[GGA-PBEsol] CaZrTiPt2 (I-4m2, No. 119): density of states N(E) averaged over approximately E_F ± 0.2 eV = 0.575 states/eV per atom, polycrystalline shear modulus in the Voigt-Reuss-Hill approximation = 37.76 GPa, modulus of elasticity (Hill average) = 102.5 GPa, stiffness matrix element C11 = 179.1 GPa, stiffness matrix element C12 = 83.79 GPa, stiffness matrix element C13 = 96.82 GPa
[HSE06 hybrid DFT] Cu2ZnSiS2Se2 (C2): calculated minimum direct band gap = 2.048 eV
[r2SCAN+D3(BJ)] RhAlI6 (C2, No. 5): effective mass of electrons = 0.96 m_0
[HSE12] Y2Mn2IrRuGe4 (C222): net magnetic moment μ = 0.72 μB/atom